Computed values

Compound, Space group, Functional, 300 K resistivity of 8-nm-wide square nanowires calculated with the r²SCAN functional [μΩ-cm]
trigonal Zr3VBeB7, P3m1, DFT (r2SCAN), 32.4
CaGaN, P4/nmm, DFT (r2SCAN), 21.1
orthorhombic BaWRe2N6, Amm2, DFT (r2SCAN), 121.5
CsTi6Ge2Si4Te6, Fmmm, DFT (r2SCAN), 25.8